ZrTa(PO₄)₃ (R3c) by r²SCAN -> zirconium 4d occupation number per atom 1.7, mean energy of the filled zirconium 4d states measured from the valence band edge -3.84 eV, tantalum 5d occupation number per atom 2.3, mean energy of the filled tantalum 5d states measured from the valence band edge -4.64 eV, phosphorus 3p occupation number per atom 1.0, mean energy of the filled phosphorus 3p states measured from the valence band edge -5.12 eV
Ti₄ZnInC₂ (P-6m2) by r²SCAN -> average Bader volume of Ti 10.2 Å³, average Bader volume of Zn 22.1 Å³, average Bader volume of In 25.3 Å³, average Bader volume of C 13.4 Å³